Calculated properties

[PET-MAD-S 1.6 (machine-learned potential)] In2GaAl2N5 (I-4m2): lowest optical phonon frequency at Γ (imaginary shown as negative) = 92.84 1/cm, κ_l,avg (300 K) = 76.05 W/m-K, phonon thermal conductivity perpendicular to the c-axis at room temperature = 95.23 W/m-K, average lattice thermal conductivity of the isotopically pure crystal at room temperature = 78.50 W/m-K
[hybrid DFT (HSE06)] CuInSn (Ima2, No. 46): lowest optical phonon frequency at Γ (imaginary shown as negative) = 71.40 1/cm
[DFT (LDA)] LaY3Pd4O10 (Pm, No. 6), -1.2% equibiaxial strain in (001): calculated band gap = 1.25 eV
[hybrid DFT (HSE06)] Zn2CuAs (Fm-3m, No. 225): calculated band gap = 0.00 eV